{"compound": "Ga2AlPSb2", "space_group": "P3m1", "system": "(11-20) surface, 4.2 Å film", "method": "RPBE", "ionization potential [eV]": 5.1}
{"compound": "orthorhombic ZnGeN2", "space_group": "Pna21", "system": "(100) surface, 5.5 Å film", "method": "DFT-PBE", "ionization potential [eV]": 5.6}
{"compound": "tetragonal Cu2STe", "space_group": "P4mm", "system": "2D sheet, 1 ML", "method": "PBE+D3(BJ)", "remark": "doubtful", "work function [eV]": 5.0}
{"compound": "tetragonal intermetallic MnCoAl2", "space_group": "P4/mmm", "method": "DFT-PBE", "density of states within about 0.4 eV of the Fermi level [states/eV per atom]": 0.722, "spin polarisation near the Fermi level [%]": -54.30, "largest spin moment on one atom [μB]": 1.689}
{"compound": "rhombohedral thallium bismuth selenide (TlBiSe2)", "space_group": "R-3m", "system": "(11-20)-oriented surface, 8.6 Å slab", "method": "MACE-MPA-0 (machine-learned potential)", "surface energy [J/m²]": 0.2}
{"compound": "hexagonal scandium copper silicide (ScCuSi)", "space_group": "P-62m", "system": "(10-10)-oriented surface, 16.4 Å slab", "method": "PET-OMAD-S (machine-learned potential)", "surface energy [J/m²]": 1.9}
{"compound": "rhombohedral Ga5N2P2As", "space_group": "R3m", "system": "Mg-on-Ga substitution (Mg_Ga) (site 4 of 5), 20% Mg-doped", "method": "DFT-PBE", "density of states within about 0.4 eV of the Fermi level [states/eV per atom]": 0.148}
{"compound": "B11 TiCu", "system": "(1 0 0)-oriented surface, 4.6 Å slab", "method": "DFT-PBEsol", "surface energy [J/m²]": 2.3}
{"compound": "rhombohedral tin cadmium telluride (SnCdTe2)", "space_group": "R-3m", "system": "(11-20)-oriented surface, 4.3 Å slab", "method": "DFT-PBE", "electron affinity [eV]": 4.0}
{"compound": "monoclinic SrSiN2", "space_group": "P21/c", "system": "(0 1 0)-oriented surface, 3.6 Å slab", "method": "HSE06@PBE", "electron affinity [eV]": 1.5}
{"compound": "trigonal titanium niobium aluminum carbide (TiNbAlC)", "space_group": "P-3m1", "system": "Zn-on-Al substitution (Zn_Al), 25% Zn-doped", "method": "DFT-PBEsol", "lattice constant a [Å]": 3.067, "lattice constant c [Å]": 13.71, "mean distance from the doped site to its 12 nearest neighbours [Å]": 2.953, "change in volume per atom [%]": -0.215}
{"compound": "trigonal intermetallic Pd2AuSn2", "space_group": "P3m1", "system": "(11-20)-oriented surface, 6.7 Å slab", "method": "WC", "remark": "doubtful", "density of states within about 0.2 eV of the Fermi level [states/eV per atom]": 0.402}